Simulation summary

At the OFR2 level, the Bi_In^0 defect in In2BiTe (space group R-3m) (28 atoms per supercell, pure elements as reference) (remark: doubtful: it includes the strain energy of another functional's geometry) shows an E_form of 0.2 eV.
According to DFT (r2SCAN), the V_Cu^0 defect in Ca2Cu3Ge (space group P63/mmc) (36 atoms per supercell, pure elements as reference) has an E_form of 0.8 eV.
According to optB88-vdW, the Cu_i^0 defect in MoSi2C3 (space group P63mc) (48 atoms per supercell, pure elements as reference) (remark: doubtful: it includes the strain energy of another functional's geometry) has an E_form of 3.9 eV.
At the DFT (PBEsol) level, a neutral Al vacancy (site 1 of 3) in Ca2IrPt3Al4 (space group P-4m2) (30-atom cell, from the pure elements) shows an E_form of 2.3 eV.
According to DFT (PBEsol), a neutral Hg vacancy (next to 4 Se) in Cd5Hg3Se6Te2 (space group P1) (32-atom cell, from the pure elements) has an E_form of 2.1 eV.
According to r2SCAN+D3(BJ)-ATM, a neutral F vacancy (4-fold site) in CaF2 (space group P-62m) (54-atom cell, Ca-rich) (remark: doubtful: it includes the strain energy of another functional's geometry) has an E_form of 0.8 eV.
At the SevenNet-0 (machine-learned potential) level, the V_Ni^0 defect (site 2 of 3) in Fe2CoNi5 (space group Pbam) (32 atoms per supercell, pure elements as reference) shows an E_form of 1.2 eV.
According to MS0, a neutral Bi vacancy (site 2 of 3) in Bi3SbSTe5 (space group Cm) (30-atom cell, from the pure elements) (remark: doubtful: it includes the strain energy of another functional's geometry) has an E_form of 2.8 eV.
At the OFR2 level, the H_i^0 defect in CeC3O6H3 (space group R3m) (26 atoms per supercell, pure elements as reference) (remark: doubtful: it includes the strain energy of another functional's geometry) shows an E_form of 0.5 eV.
At the rev-vdW-DF2 level, a neutral S vacancy (site 2 of 3) in WMo3S3Te5 (space group Pm) (24-atom cell, from the pure elements) (remark: doubtful: it includes the strain energy of another functional's geometry) shows an E_form of 3.6 eV.
At the r2SCAN+rVV10 level, the V_S^0 defect (next to 4 Pb and 2 Sn) in PbCdSn2S4 (space group Pm) (32 atoms per supercell, pure elements as reference) shows an E_form of 2.4 eV.
At the SOGGA level, the V_Ti^0 defect (site 2 of 2) in ordered Zr0.4Ti0.6C (space group R-3m) (40 atoms per supercell, pure elements as reference) (remark: doubtful: it includes the strain energy of another functional's geometry) shows an E_form of 9.7 eV.